Computed values

Crystal & System & Theory & Remark & Result \\
\hline
gas-phase dissociation RhMe⁻ → Rh⁻ + CH3 & - & ωB97M-V//ωB97X-D3(BJ) & not checked against measurements; an atom's spin-orbit lowering may be too small & D(0 K) 2.24 eV \\
bare monoclinic HfO2(-111) & ordered monolayer of the phosphonic acid C11H25O3P (R-PO(OH)2 → RPO3H* + H*, R = undecyl, H* on a surface anion) & rev-vdW-DF2 & not checked against measurements; a small difference, which magnifies errors; at one density or more, a proton has passed between the heads, so the equation gives their average form; at one density or more, protons moved, so the layer isn't quite the equation's product & ΔE_rxn per additional molecule for a coverage change from 2.29 to 4.58 nm⁻² (exothermic if negative) -2.5 eV \\
aluminum (110) surface, bare before adsorption, with 4.4 × 10¹⁴ H atoms/cm² adsorbed & reaction 1/2 H2(g) → H(surface), 0.90 nm² cell & r²SCAN+rVV10 & this method missed its lab check; a rebuilt layer, which a real surface needn't reach & average ΔE of reaction over the coverage range from zero to the present coverage 0.00 eV; mean ΔE_rxn from 2.2 nm⁻² up to this coverage -0.02 eV \\
O at an interstitial site in amorphous In-Ga oxide (In:Ga = 1:2 at. ratio) & at a site where it rests at charge 0 as a peroxide ion, with O bonded to Ga at 1.95 Å, In at 2.25 Å, and O bonded to Ga at 1.97 Å, In at 2.30 Å & HISS & a learned potential made the glass; not checked against measurements, and a related check on crystals missed; one site in one model; includes a lasting rearrangement of the glass & charge-state transition level (0/-2) under the CBM 1.60 eV; charge-state transition level (0/-2) referenced to the VBM 2.12 eV \\
the reaction Ir(hfac)(CO)2* → Ir(hfac)(CO)* + CO* on Ir(111) & hfac: hexafluoroacetylacetonate & rev-vdW-DF2 & - & Ir-C bond length in the transition state (breaking bond) 2.92 angstrom; TS imaginary mode frequency with a frozen slab (absolute value) 138 cm-1; net adsorbate charge at the transition state from Bader analysis -0.65 e; E_ZPE(TS) − E_ZPE(IS) 0.01 eV \\
gaseous CClI3 & name: chlorotriiodomethane & r²SCAN-D4//ωB97X-D3(BJ) & this method's mean absolute error is over its lab check's limit & IE_v 8.65 eV \\
antimony cluster (n = 3) on a graphene support & lowest form found, unreacted with the surface & r²SCAN+rVV10 & this method missed its lab check & average adatom–adatom binding energy per atom of the cluster, isolated-adatom reference (positive = attractive) 1.72 eV; E_(N−1) + E1 − EN (adsorbed clusters and isolated adatom) 2.35 eV; E_bind per atom, free-atom reference (positive = stable) 1.89 eV \\
aqueous half-reaction [Au(OH)3(H2O)] + 2 H⁺ + 2 e⁻ ⇌ [Au(OH)(H2O)] + 2 H2O & - & ωB97M-V/SMD//B3LYP-D4 with 12 explicit outer waters plus a DLPNO-CCSD(T) correction found without them & the method's mean absolute error on like measurements is 0.09 V & standard half-cell reduction potential versus SHE 1.25 V \\
gas-phase reaction BH3 + HF → BH2F + H2 & - & transition-state theory on ωB97M-V//PBE0-D3(BJ) & not checked against measurements; the barrier from the reactants' complex may be much higher & base-10 logarithm of the per-molecule reaction rate in s⁻¹ at 200 °C and p(co-reactant) = 100 Pa -0.3; base-10 logarithm of the per-molecule reaction rate in s⁻¹ at 300 °C and p(co-reactant) = 100 Pa 0.4; base-10 logarithm of the per-molecule reaction rate in s⁻¹ at 400 °C and p(co-reactant) = 100 Pa 0.8 \\
the reaction CHNHC* → CHNC* + H* on Ru(10-11) & - & harmonic transition-state theory on rev-vdW-DF2 & this method missed its lab check on barriers & lg(k_fwd/s⁻¹) at 200 °C 3.5; lg(k_fwd/s⁻¹) at 300 °C 5.2; lg(k_fwd/s⁻¹) at 400 °C 6.5; log10 of the reverse rate constant in s⁻¹ at 300 °C, per site at unit coverages 3.0 \\
gaseous InCl3(NCMe) & name: (acetonitrile)trichloroindium & binary-encounter-Bethe (BEB) theory on Hartree-Fock orbitals with an ωB97M-V threshold & not checked against measurements & 100 eV total electron ionisation (EI) cross-section 18.4 Å²; 200 eV total electron ionisation (EI) cross-section 14.7 Å²; 500 eV total electron ionisation (EI) cross-section 8.72 Å²; 1000 eV total electron ionisation (EI) cross-section 5.32 Å² \\
the aqueous cleavage of the Si-Si bond of Si(OH)F2-SiH3 (a cluster model of silicon) by HF & 3 further explicit waters, etchant at 1 mol/L, associative path & DLPNO-CCSD(T)/CBS//B3LYP-D4 plus ωB97M-V/SMD solvation & this method missed its lab check & free energy of the product complex with respect to the isolated reactants at 25 °C -84.6 kJ mol⁻¹ \\